formula & symmetry & theory & remark & mixing enthalpy with respect to P-62m Pd2Si and P-62m Ni2Si [meV/atom] \\
\hline
PdNi5Si3 & Amm2, orthorhombic & DFT-PBEsol & doubtful: the cell and its end members may not have kept one structure & 47.87 \\